With DFT (r2SCAN), we obtain for BaCuN (P-1) a lattice constant a of 5.572 Å, a lattice constant b of 7.714 Å and a lattice constant c of 9.504 Å.
Calculations on MgCu5 (R32) with DFT (r2SCAN) yield a lattice constant a of 4.505 Å, a lattice constant c of 12.69 Å, a density of 7.642 g/cm³, a mean distance to the nearest neighbour of 2.551 Å and a shortest distance between two atoms of 2.519 Å.
Calculations on the VRh5(010) surface (Cmmm) (16.9 Å thick layer) with LDA (VWN) yield a density of states within about 0.2 eV of the Fermi level of 0.958 states/eV per atom.
With DFT (r2SCAN), we obtain for the (11-20) surface of GaAlSe3 (R3c) (6.4 Å film) (remark: doubtful: it includes the strain energy of another functional's geometry) a surface energy of 0.3 J/m2.